With PBE, we obtain for a two-dimensional (2D) nanosheet of Al3Ga2InTe6 (remark: doubtful: the cell and its end members may not have kept one structure) a mixing enthalpy ΔH_mix with respect to GaAlTe2 and InAlTe2 in the same 2D structure of -0.097 meV atom⁻¹.